First-principles data

According to rev-vdW-DF2//r2SCAN+rVV10, NH3 on amorphous SiO2 with fluorine at 4.1 per nm² (coverage 0.69 per nm², intact) (remark: not checked against measurements; one small patch, and a learned potential made the glass; the surface is metastable, as it has a lower form) has a binding energy to the surface (negative if bound) of -0.55 eV.
At the ωB97M-V//r2SCAN+rVV10 level, atomic F adsorbed on Si(111), with one OH on each top Si atom (coverage 0.87 per nm²) (remark: not checked against measurements; an idealized termination; a bond of the surface opens) shows a binding energy to the surface (negative if bound) of -3.60 eV and a binding energy relative to ½ F2 (negative = more stable than ½ F2) of -2.79 eV.
According to RPBE-D3//r2SCAN+rVV10, GeCl4 adsorbed on the fluorinated m-HfO2(-111) surface with a surface F density of 18.3 nm⁻² (coverage 0.76 per nm², intact) (remark: not checked against measurements; the surface is metastable, as it has a lower form) has a binding energy to the surface (negative if bound) of -0.38 eV.
At the HSE06-D3//r2SCAN+rVV10 level, acetic acid adsorbed on bare α-Al2O3(0001) (coverage 0.73 per nm², intact) (remark: at best metastable, as a reacted form is lower in r2SCAN+rVV10) shows a binding energy to the surface (negative if bound) of -1.73 eV.